Calculated properties

formula, space group, method, ρ [g/cm^3], decomposition energy (negative if stable) [meV/atom], E_coh per atom [eV/atom], density of states at the Fermi level [per eV per atom]
Mn4Ni15Ga, P4/mmm, r2SCAN, 8.71, 1, 4.49, 0.46